Calculated properties

A sheet of NbS2 was studied in PBEsol, where its density of states within about 0.2 eV of the Fermi energy equals 0.881 states/eV per atom and its average in-plane Young's modulus Y_2D equals 92.84 N/m.
A sheet of GeSb2Se2Te2 (isotropic in-plane strain of +1.5%) was studied in PBEsol, where its strain-induced change in total energy equals 3.174 meV/atom, its average in-plane stress (tensile positive) equals 1.659 N/m and its orientationally averaged effective hole mass (harmonic average) equals 2.493 m0.
ZrGe5N8 in R-3m, rhombohedral was studied in LDA, where its heat of formation equals -0.45 eV/atom.
ordered Si0.5Ge0.25Sn0.25 in P-4m2, tetragonal (-2% uniaxial strain parallel to [001]) was studied in r²SCAN, where its lowest q = 0 optical phonon frequency ν_opt (minus sign if imaginary) equals 82.08 1/cm.
Within PBEsol, SrPdGa3 in Cmcm (+3% uniaxial strain along [100], other dimensions held) is found to have a density of states within about 0.2 eV of the Fermi energy of 0.311 states/eV per atom, a strain-induced change in total energy of 6.171 meV/atom and a longitudinal stress in uniaxial tension (+) or compression (−) of 3.159 GPa.
FeCuCdAl intermetallic in P4mm, tetragonal (external pressure of 8 GPa) was studied in PBE, where its cell volume per atom equals 13.7 Å³/atom.
chalcopyrite MgSiP2 in I-42d, tetragonal (-1.6% uniaxial strain parallel to [001]) was studied in PBE, where its orientationally averaged effective hole mass (harmonic average) equals 0.342 m0, its strain-induced change in total energy equals 0.652 meV/atom and its longitudinal stress in uniaxial tension (+) or compression (−) equals -0.571 GPa.
Within PBEsol, ordered NiSi0.25Ge0.75 in Pm, monoclinic is found to have a cell volume per atom of 12.8 Å³/atom.
Cs2PdI6 in I4/mmm was studied in PBEsol, where its lowest q = 0 optical phonon frequency ν_opt (minus sign if imaginary) equals 13.38 1/cm.
Ba2ZrHfO6 in P4/mmm was studied in HSE06@PBE, where its calculated energy band gap equals 5.13 eV.
hafnium platinum sulfide (HfPtS4) in P2/m, monoclinic was studied in LDA, where its orientationally averaged effective hole mass (harmonic average) equals 0.562 m0.
Within r²SCAN, Rb2O6IBr in R3m, rhombohedral is found to have a calculated energy band gap of 3.81 eV.
scandium tantalum oxide (ScTaO4) in P-4m2, tetragonal was studied in WC, where its orientationally averaged effective hole mass (harmonic average) equals 1.143 m0.
Within r2SCAN+rVV10, ordered Al0.5In1.5O3 in R3, rhombohedral (-0.8% (0001) biaxial strain) is found to have a calculated lowest direct bandgap of 2.339 eV.
Ta2CuAl intermetallic in Pmmm, orthorhombic was studied in revPBE (remark: doubtful: it includes the strain energy of another functional's geometry), where its heat of formation equals -0.07 eV/atom.
Within PBEsol, Ni3Si in Pm-3m is found to have a Poisson's ratio (Hill) of 0.288, a longitudinal wave velocity of the polycrystalline aggregate of 6.961 km/s, a v_t (polycrystal) of 3.799 km/s and a Debye temperature Θ_D from the average sound velocity of 578.4 K.
Within PET-OMAD-S (machine-learned potential), ordered Sc0.6Ga0.4N in I4/mmm, tetragonal is found to have a heat of formation of -1.31 eV/atom.
Within SevenNet-l3i5 (machine-learned potential), scandium yttrium nitride (ScYN2) in C2/m, monoclinic is found to have an incompressibility of 174 GPa.
A sheet of Bi2InSbTe6 was studied in PBEsol, where its effective mass of electrons equals 0.32 m0.
Within vdW-DF-cx, Al2BN3 in P3m1, trigonal (external pressure of 4 GPa) (remark: doubtful) is found to have an effective mass of electrons of 0.56 m0.
CoI2 in P-3m1 (at 1 GPa) was studied in rev-vdW-DF2, where its magnetic moment equals 0.33 Bohr magnetons per atom.
niobium phosphide (NbP) in P-6m2, hexagonal was studied in PET-OMat-S (machine-learned potential), where its cell volume per atom equals 16.2 Å³/atom.
BiNbO4 in I-4m2 was studied in RPBE, where its orientationally averaged effective hole mass (harmonic average) equals 0.796 m0.
Within PBEsol, ordered AlP0.5As0.5 in P-4m2, tetragonal is found to have a cell volume per atom of 21.6 Å³/atom.